According to LAK on r2SCAN geometries, a Ga atom (bonded to 4 O; 3.81 Å from the defect) at an O vacancy holding one H (charge -1; as H on metal; the missing O was bonded to 1 In, 1 Ga and 1 Zn; nearest metals Zn at 1.5 Å, Ga at 1.9 Å, In at 2.2 Å, Zn at 2.7 Å and In at 3.1 Å) in low-density amorphous structure of InGaZnO$_4$ at 5.24 grams per cubic centimetre (remark: such values missed their lab check; a learned potential made the glass; metals trap two of the electrons, and in HSE06 such forms are almost never as stable as charge +1) has a nuclear quadrupole coupling constant C_Q of ⁷¹Ga of 15.4 MHz.